Computed values

| compound | space group | system | theory | cell volume per atom [Å³/atom] |
|---|---|---|---|---|
| monoclinic ordered HgS0.5Se0.5 | Cm | biaxial ε_∥ = +2.4%, (010) plane | Stillinger-Weber (force field) | 27.2 |
| BaPbTi2O6 | P4/mmm | +1% biaxial strain in the (110) plane | PBEsol | 12.5 |
| tetragonal Ti4CoSn2 | I4/mcm | - | PBE | 18.7 |
| rhombohedral ordered Ge0.75Si0.25 | R3m | - | PET-MAD-S 1.6 (machine-learned potential) | 22.1 |